formula; symmetry; case; theory; remark; result
Ge3N8Si3; Pm, monoclinic; +1.5% biaxial strain in (001), no Poisson relaxation; r2SCAN meta-GGA; -; computed band-gap energy 3.52 eV
Tl; Im-3m, cubic; -; r2SCAN meta-GGA; doubtful; D(E) averaged from about 0.2 eV below to about 0.2 eV above EF 0.437 states/eV per atom